Computed values

GaAs grown in a hydrogen ambient (10^−1 bar, 475 °C, anion share 0.7) with Zn at a doping level of 10^19.08 cm⁻³ and given a post-growth anneal at 475 °C by VASP (PBEsol with hybrid band edges) => log10 of the hole concentration in cm⁻³ 19.08, acceptor ionization energy E$_A$ 0.0223 eV, common logarithm of the compensating charge per cubic centimetre 15.61, supersaturation (μ − μ$_{sat}$) -0.0946 eV
Ag$_3$Te$_2$ (space group P4/nmm) by r2SCAN meta-GGA => formation energy from the elements 0.0 eV per atom
rhombohedral KIO$_3$ by r2SCAN meta-GGA => mass per unit volume 3.99 g/cc, energy relative to the most stable decomposition products 8 meV atom⁻¹, cohesive energy (E$_{coh}$) 3.12 eV per atom [lab value: KIO3 (monoclinic): density 3.89 g/cm³ (298 K)]
TaMoO$_2$(PO$_4$)$_2$ (space group P4/n) by r2SCAN meta-GGA => mass per unit volume 5.07 g/cc, energy relative to the most stable decomposition products 23 meV atom⁻¹, cohesive energy (E$_{coh}$) 5.99 eV per atom